P21/c Hf0.5Zr0.5O2 co-doped with 6.25% Ta on the cation sublattice and 3.12% N on the anion sublattice (fully relaxed Hf15Zr15Ta2O62N2 supercell, one special quasi-random structure) was studied in PBEsol (remark: not checked against measurements), where its average high-frequency dielectric constant ε_∞ equals 5.30. Within LDA, Zn-doped tetragonal (P42/nmc) Hf0.5Zr0.5O2 with Zn on 3.12% of cation sites and compensating vacancies on 1.56% of O sites (coherent with the (001) plane of the polar phase at 0% biaxial strain, in its own most stable orientation, one SQS supercell (Zr16Hf15ZnO63)) (remark: not checked against measurements) is found to have an average high-frequency dielectric constant ε_∞ of 5.32. Within HSE06, Hf0.5Zr0.5O2 (polar orthorhombic Pca2₁) doped with Ba on 3.12% of the cation sublattice and charge-balanced by vacancies on 1.56% of O sites (fully relaxed Zr16Hf15BaO63 supercell, one special quasi-random structure) (remark: not checked against measurements) is found to have an average high-frequency dielectric constant ε_∞ of 4.53. O-deficient t-Hf0.75Zr0.25O2 (P42/nmc) with 3.12% of O sites vacant and uncompensated (fully relaxed Hf24Zr8O62 supercell, one special quasi-random structure) was studied in LDA (remark: not checked against measurements), where its average high-frequency dielectric constant ε_∞ equals 5.84. polar orthorhombic (Pca21) ZrO2 with Ta on 12.5% of the cation sites and compensating vacancies on 3.12% of the cation sites (stress-free, one quasi-random Zr27Ta4O64 cell) was studied in LDA (remark: not checked against measurements), where its average high-frequency dielectric constant ε_∞ equals 5.58. 6.25 cat.% Al + 6.25 cat.% Sc co-doped tetragonal ZrO2 (P42/nmc) with compensating O vacancies on 3.12% of O sites (fully relaxed Zr28Al2Sc2O62 supercell, one special quasi-random structure) was studied in r2SCAN+rVV10 (remark: not checked against measurements; the tetragonal cell is distorted, and is tetragonal only on average), where its average high-frequency dielectric constant ε_∞ equals 4.91. Hf0.5Zr0.5O2:(In,Nb) in the polar Pca2₁ phase, on 12.5% and 12.5% of cation sites respectively (fully relaxed Hf12Zr12In4Nb4O64 supercell, one special quasi-random structure) was studied in LDA (remark: not checked against measurements), where its average high-frequency dielectric constant ε_∞ equals 5.54. polar orthorhombic (Pca21) Hf0.5Zr0.5O2 with Y on 3.12% of the cation sites, Ga on 3.12% of the cation sites and compensating vacancies on 1.56% of the O sites (stress-free, one quasi-random Hf15Zr15YGaO63 cell) was studied in LDA (remark: not checked against measurements), where its average high-frequency dielectric constant ε_∞ equals 5.26. the P21/c monoclinic phase of HfO2 with In dopants on 6.25% of cation sites and Nb co-dopants on 6.25% (fully relaxed Hf28In2Nb2O64 supercell, one special quasi-random structure) was studied in r2SCAN (remark: not checked against measurements), where its average high-frequency dielectric constant ε_∞ equals 4.65. Within r2SCAN+rVV10, Y-doped tetragonal (P42/nmc) HfO2 with Y on 6.25% of cation sites and compensating vacancies on 1.56% of O sites (coherent with the (001) plane of the polar phase at +3% biaxial strain, in its own most stable orientation, one SQS supercell (Hf30Y2O63)) (remark: not checked against measurements; the tetragonal cell is distorted, and is tetragonal only on average) is found to have an average high-frequency dielectric constant ε_∞ of 4.51. vacancy-compensated Bi-doped HfO2 (monoclinic, P21/c) with 6.25% Bi on cation sites and 1.56% vacancies on O sites (fully relaxed Hf30Bi2O63 supercell, one special quasi-random structure) was studied in r2SCAN+rVV10 (remark: not checked against measurements), where its average high-frequency dielectric constant ε_∞ equals 4.70. Within r2SCAN, 6.25 cat.% Y + 3.12 cat.% Ge co-doped tetragonal ZrO2 (P42/nmc) with compensating O vacancies on 1.56% of O sites (fully relaxed Zr29Y2GeO63 supercell, one special quasi-random structure) (remark: not checked against measurements) is found to have an average high-frequency dielectric constant ε_∞ of 4.97. vacancy-compensated Pb-doped ZrO2 (monoclinic, P21/c) with 3.12% Pb on cation sites and 1.56% vacancies on O sites (fully relaxed Zr31PbO63 supercell, one special quasi-random structure) was studied in r2SCAN+rVV10 (remark: not checked against measurements), where its average high-frequency dielectric constant ε_∞ equals 4.97. Within PBEsol, polar orthorhombic (space group No. 29) ZrO2 co-substituted with Y (6.25% of cation sites) and Sc (6.25% of cation sites) plus compensating O-site vacancies (3.12% of O sites) (fully relaxed Zr28Y2Sc2O62 supercell, one special quasi-random structure) (remark: not checked against measurements; a more distorted form of the stress-free polar phase is lower) is found to have an average high-frequency dielectric constant ε_∞ of 5.35. polar orthorhombic (space group No. 29) HfO2 co-substituted with Gd (12.5% of cation sites) and Ti (6.25% of cation sites) plus compensating O-site vacancies (3.12% of O sites) (fully relaxed Hf26Gd4Ti2O62 supercell, one special quasi-random structure) was studied in HSE06 (remark: not checked against measurements; the polar phase is strongly distorted), where its average high-frequency dielectric constant ε_∞ equals 4.40. Within PBEsol, cation–anion co-doped tetragonal HfO2 (P42/nmc) with Ta on 6.25% of cation sites and N on 3.12% of anion sites (fully relaxed Hf30Ta2O62N2 supercell, one special quasi-random structure) (remark: not checked against measurements; the tetragonal cell is distorted, and is tetragonal only on average) is found to have an average high-frequency dielectric constant ε_∞ of 5.25. Within r2SCAN, tetragonal Hf0.5Zr0.5O2 (P42/nmc) with cation sites 12.5% occupied by Nb and 3.12% vacant as charge compensation (fully relaxed Zr14Hf13Nb4O64 supercell, one special quasi-random structure) (remark: not checked against measurements; the tetragonal cell is distorted, and is tetragonal only on average) is found to have an average high-frequency dielectric constant ε_∞ of 5.02. Within LDA, tetragonal P42/nmc HfO2 with Gd and Ta substituting 12.5% and 12.5% of the cations, respectively (fully relaxed Hf24Gd4Ta4O64 supercell, one special quasi-random structure) (remark: not checked against measurements; the tetragonal cell is distorted, and is tetragonal only on average) is found to have an average high-frequency dielectric constant ε_∞ of 5.25. Lu-doped tetragonal (P42/nmc) Hf0.5Zr0.5O2 with Lu on 6.25% of cation sites and compensating vacancies on 1.56% of O sites (coherent with the (001) plane of the polar phase at -2% biaxial strain, in its own most stable orientation, one SQS supercell (Hf15Zr15Lu2O63)) was studied in r2SCAN (remark: not checked against measurements), where its average high-frequency dielectric constant ε_∞ equals 4.87. tetragonal (P42/nmc) HfO2 with Al on 12.5% of the cation sites and compensating vacancies on 3.12% of the O sites, with the dopants filling adjacent cation planes in turn, normal to the polar phase's a axis (fully relaxed Hf28Al4O62 supercell) was studied in LDA (remark: not checked against measurements; the tetragonal cell is distorted, and is tetragonal only on average; the cell is held, and may deform if free), where its average high-frequency dielectric constant ε_∞ equals 4.93. Within LDA, the P21/c monoclinic phase of ZrO2 with Sr dopants on 3.12% of cation sites and W co-dopants on 3.12% (fully relaxed Zr30SrWO64 supercell, one special quasi-random structure) (remark: not checked against measurements) is found to have an average high-frequency dielectric constant ε_∞ of 5.36. Within LDA, 12.5 cat.% La + 6.25 cat.% Si co-doped tetragonal Hf0.5Zr0.5O2 (P42/nmc) with compensating O vacancies on 3.12% of O sites (fully relaxed Hf13Zr13La4Si2O62 supercell, one special quasi-random structure) (remark: not checked against measurements; the tetragonal cell is distorted, and is tetragonal only on average) is found to have an average high-frequency dielectric constant ε_∞ of 5.09. Within r2SCAN+rVV10, the P21/c monoclinic phase of ZrO2 with La dopants on 3.12% of cation sites and Ta co-dopants on 3.12% (fully relaxed Zr30LaTaO64 supercell, one special quasi-random structure) (remark: not checked against measurements) is found to have an average high-frequency dielectric constant ε_∞ of 4.92. Ca-doped tetragonal (P42/nmc) Hf0.5Zr0.5O2 with Ca on 6.25% of cation sites and compensating vacancies on 3.12% of O sites (coherent with the (111) plane of the polar phase at -2% biaxial strain, in its own most stable orientation, one SQS supercell (Hf15Zr15Ca2O62)) was studied in r2SCAN+rVV10 (remark: not checked against measurements; the tetragonal cell is distorted, and is tetragonal only on average), where its average high-frequency dielectric constant ε_∞ equals 4.77.